PBEsol run on isolated W adatom on Al(111) whose top layer contains Pb at a fraction of 1/4 (remark: the same calculation in r2SCAN+rVV10 missed its lab check on metal adatoms; the adatom is metastable, as it's lower once it enters or rearranges the surface; the added element's arrangement is assumed) finished: adsorption energy relative to the free atom (negative = bound) = -5.652 eV